Calculated properties

Ba11Bi9O30 (P-1); r²SCAN; energy of formation: -2.04 eV per atom
CaNiGe (P4/nmm); r²SCAN; energy of formation: -0.57 eV per atom